Simulation summary

mBEEF gives InAl3N2As2 (Cm) (remark: doubtful: the average over energy may be far from the value at the Fermi level itself, and can even change the other way) a density of states within about 0.2 eV of the Fermi level of 0.045 states/eV per atom.

LDA gives cobalt digermanide (C2/m, No. 12) a density of states within about 0.2 eV of the Fermi level of 0.503 states/eV per atom.

rVV10 gives In2Pb2S3Po2 (P-3m1, No. 164) ((0001)-plane biaxial strain: +2.4%) a density of states within about 0.2 eV of the Fermi level of 0.136 states/eV per atom.

HSE06 gives SnNi6Sr2 (C2/m, No. 12) a density of states within about 0.2 eV of the Fermi level of 0.294 states/eV per atom.

rVV10 gives Nb2MnSe6 (C2/m, No. 12) (remark: not the ground state) a density of states within about 0.2 eV of the Fermi level of 0.347 states/eV per atom, a spin polarisation near the Fermi level of -26.87 % and a largest spin moment on one atom of 3.032 μB.

r²SCAN predicts that Al2Ni (C2/m, No. 12) has a density of states within about 0.2 eV of the Fermi level of 0.374 states/eV per atom.

PBEsol+D3(BJ) gives mercury(II) telluride (P6_422, No. 181) a density of states within about 0.2 eV of the Fermi level of 0.032 states/eV per atom.

WC predicts that Ga2Cu3Ag3 (Pmmm, No. 47) (same cell size and shape as Pd3Cu3Ga2) has a density of states within about 0.2 eV of the Fermi level of 0.274 states/eV per atom.

PBEsol gives LaRu2FeO6 (R3) (+2.4% biaxial strain in the (0001) plane, other dimensions held) (remark: doubtful: the cell isn't fully relaxed) a density of states within about 0.2 eV of the Fermi level of 0.619 states/eV per atom, a spin polarisation near the Fermi level of 53.39 %, a largest spin moment on one atom of 3.658 μB, an energy relative to the unstrained cell of 18.85 meV/atom and a mean in-plane stress, positive in tension of 10.48 GPa.

PBEsol predicts that W5Sc (C2/m, No. 12) has a density of states within about 0.2 eV of the Fermi level of 0.663 states/eV per atom, a shear modulus (Hill average) of 111.4 GPa, a Young's modulus (Hill average) of 290.2 GPa, a Poisson's ratio (Hill average) of 0.303, a longitudinal speed of sound in a polycrystal of 4.880 km/s and a transverse speed of sound in a polycrystal of 2.596 km/s.

optPBE-vdW predicts that RuTiBa2O6 (P4/mmm, No. 123) has a density of states within about 0.2 eV of the Fermi level of 0.439 states/eV per atom.

AM05 predicts that LaNi4Si (Cmmm) has a density of states within about 0.2 eV of the Fermi level of 0.617 states/eV per atom.

r2SCAN-L gives Pt3YbB2 (P6/mmm, No. 191) a density of states within about 0.2 eV of the Fermi level of 0.290 states/eV per atom.

LAK predicts that AuNi2Hf2 (P4/mbm, No. 127) has a density of states within about 0.2 eV of the Fermi level of 0.492 states/eV per atom.

LDA gives Ni2PdWGe2 (P4mm, No. 99) (+3.38% shear deformation between [110] and [001]) a density of states within about 0.2 eV of the Fermi level of 0.766 states/eV per atom.

SCAN predicts that Ni2CoFeB4 (Pm, No. 6) has a density of states within about 0.2 eV of the Fermi level of 0.394 states/eV per atom.

LDA predicts that Ag3Ni4 (I4/mmm, No. 139) has a density of states within about 0.2 eV of the Fermi level of 1.302 states/eV per atom, a spin polarisation near the Fermi level of -69.78 % and a largest spin moment on one atom of 0.485 μB.

rev-vdW-DF2 gives VSn2S4Te2 (Cm, No. 8) a density of states within about 0.2 eV of the Fermi level of 0.414 states/eV per atom.

r²SCAN gives Ti3GeO (Cmcm, No. 63) (same cell size and shape as Zr3GeO) a density of states within about 0.2 eV of the Fermi level of 0.691 states/eV per atom.

LDA predicts that tin(IV) oxide (Fm-3m, No. 225) (same cell size and shape as PbO2) has a density of states within about 0.2 eV of the Fermi level of 0.326 states/eV per atom and a mean Fermi velocity of 1.639 10⁵ m/s.

r²SCAN predicts that NiLaO3 (Imma, No. 74) (-4.5% biaxial (001) strain at constant perpendicular cell length) has a density of states within about 0.2 eV of the Fermi level of 0.241 states/eV per atom, an energy relative to the unstrained cell of 73.46 meV/atom and a mean in-plane stress, positive in tension of -25.97 GPa.

r²SCAN gives Au3Mg4 (I4/mmm) a density of states within about 0.2 eV of the Fermi level of 0.297 states/eV per atom.

LDA predicts that Pt5IrMo2 (Amm2, No. 38) ((001)-plane biaxial strain: +1%) has a density of states within about 0.2 eV of the Fermi level of 0.796 states/eV per atom.

SG4 predicts that LaZrN2 (R-3m) (+1.5% biaxial strain in the (0001) plane) has a density of states within about 0.2 eV of the Fermi level of 0.263 states/eV per atom, a mean Fermi velocity of 7.537 10⁵ m/s, an energy relative to the unstrained cell of 6.013 meV/atom and a mean in-plane stress, positive in tension of 4.620 GPa.